When RuO(EtCp) adsorbed on Ru(10-15) is calculated with rev-vdW-DF2, the minimum Ru-Ru bond length between adsorbate and surface is 2.50 Å, the closest H(ads)–Ru(surf) contact is 1.90 Å, the closest C(ads)–Ru(surf) contact is 2.16 Å, the closest O(ads)–Ru(surf) contact is 2.05 Å, the maximum C–C bond distance in the adsorbate is 1.52 Å and the length of the longest C-H bond within the adsorbed species is 1.17 Å.